DFT results

| Compound | System | Theory | Remark | Result |
|---|---|---|---|---|
| clean W(110) surface | reaction Si(nBu)(OH)3 → C4H11O3Si* + H* (by O-H scission; Si(nBu)(OH)3 = butyltrihydroxysilane), simulation cell cross-section 1.13 nm² | r2SCAN+rVV10 | - | dTS(O–H) of the bond cleaved in the reaction 1.20 angstrom; lower limit of the transition-state imaginary frequency 1238 1/cm |
| clean Ru(0001) surface | reaction OctPO3H2 → C8H18O3P* + H* (by O-H scission; OctPO3H2 = octylphosphonic acid), simulation cell cross-section 1.57 nm² | r2SCAN+rVV10 | crowded by its periodic images | dTS(O–H) of the bond cleaved in the reaction 1.24 angstrom; lower limit of the transition-state imaginary frequency 1160 1/cm; ZPE(TS) − ZPE(separated reactants) -0.27 eV |